Simulation summary

Ir (fcc) sigma-9 (221)[1-10] symmetric tilt boundary containing H (A = 0.89 nm² per solute) was studied in RPBE (remark: the same calculation in r2SCAN missed its lab check), where its minimum segregation energy over all sites, relative to an interstitial site in bulk Ir (negative if bound) equals -0.78 eV.
Within DFT (r2SCAN), carbon at the coincidence-lattice interface of iridium (111) with the oxygen-terminated (0001) face of α-quartz SiO2 (ground-state interstitial site, one solute per 0.83 nm² of interface, 13:4 surface-cell match, rotation angle 13.9°, SiO2 under -0.4% and -0.4% in-plane strain) (remark: not checked against measurements; an idealized interface, with no sites tried inside the SiO2; the partner has distorted; an atom of the other material was displaced) is found to have a segregation energy with respect to the interstitial solute in bulk Ir (negative if bound) of -2.61 eV.
Within DFT (r2SCAN), carbon at the coincidence interface joining Ir(111) to bcc Ta(110) (most strongly binding interstitial site, one solute atom every 0.77 nm², supercell of 6:5 surface cells, 19.5° in-plane rotation, 0.8% and -1.3% strain on the Ta side) (remark: not checked against measurements; an idealized interface, with no sites tried inside the Ta) is found to have a segregation energy with respect to the interstitial solute in bulk Ir (negative if bound) of -2.68 eV.
N at the Ir/β-Si3N4 coincidence phase boundary, (111) plane of Ir against (0001) plane of β-Si3N4 (solute coverage 1 atom per 1.60 nm², 25:3 coincidence cell, 30° rotation, Si3N4 strained 3.2% and 3.2%) was studied in RPBE (remark: not checked against measurements; an idealized interface, with no sites tried inside the Si3N4), where its minimum segregation energy over all sites, relative to an interstitial site in bulk Ir (negative if bound) equals -2.26 eV.
the Ir(111)/Si-terminated 3C-SiC(111) coincidence interface containing B (substitution at the most open Ir site, coverage one solute per 0.77 nm², 4 and 3 surface cells matched, relative rotation 30°, SiC strained 1.9% and 1.9%) was studied in DFT (r2SCAN) (remark: not checked against measurements; an idealized interface, with no sites tried inside the SiC; the solute relaxes over 1 Å off that site), where its segregation energy with respect to the interstitial solute in bulk Ir (negative if bound) equals -0.05 eV.
C at the coincidence interface of Ir(111) with Ti(0001) (one solute atom per 1.02 nm², matched at 16:13 surface cells, rotated by 13.9°, Ti strained by 2.7% and 2.7%) was studied in DFT (r2SCAN) (remark: not checked against measurements; an idealized interface, with no sites tried inside the Ti; the interface's composition is only metastable; a lower structure may exist), where its minimum segregation energy over all sites, relative to an interstitial site in bulk Ir (negative if bound) equals -2.42 eV.
Within DFT (r2SCAN), C segregated to the coincidence interface between Ir(111) and N-terminated wurtzite AlN(000-1) (solute coverage 1 atom per 0.77 nm², 4:3 coincidence cell, 30° rotation, AlN strained 1% and 1%) (remark: not checked against measurements; an idealized interface, with no sites tried inside the AlN) is found to have a minimum segregation energy over all sites, relative to an interstitial site in bulk Ir (negative if bound) of -1.71 eV.
Within RPBE, B at the Ir(111)/TaN(0001) coincidence interface with Ta-terminated WC-type TaN (solute coverage 1 atom per 1.02 nm², 16:13 coincidence cell, 13.9° rotation, TaN strained 2.7% and 2.7%) (remark: not checked against measurements; an idealized interface, with no sites tried inside the TaN) is found to have a minimum segregation energy over all sites, relative to an interstitial site in bulk Ir (negative if bound) of -0.90 eV.
solute C at the coherent Ir(111)/Ru(0001) heterointerface (solute coverage 1 atom per 0.77 nm², 1:1 coincidence cell, 0° rotation, Ru strained 0.5% and 0.5%) was studied in DFT (r2SCAN) (remark: not checked against measurements; an idealized interface, with no sites tried inside the Ru), where its minimum segregation energy over all sites, relative to an interstitial site in bulk Ir (negative if bound) equals -0.50 eV.
H segregant at the Ti-terminated Ir(111)/TiN(111) coincidence interface (ground-state interstitial site, one solute per 1.02 nm² of interface, 16:13 surface-cell match, rotation angle 13.9°, TiN under 0.8% and 0.8% in-plane strain) was studied in DFT (r2SCAN) (remark: not checked against measurements; an idealized interface, with no sites tried inside the TiN), where its segregation energy with respect to the interstitial solute in bulk Ir (negative if bound) equals -0.81 eV.
B at the coincidence interface of Ir(111) with two sheets of graphene (one solute atom per 0.83 nm², matched at 13:16 surface cells, rotated by 13.9°, graphene strained by -0.5% and -0.5%) was studied in RPBE+D4 (remark: not checked against measurements; an idealized interface, with no sites tried inside the graphene), where its minimum segregation energy over all sites, relative to an interstitial site in bulk Ir (negative if bound) equals -1.23 eV.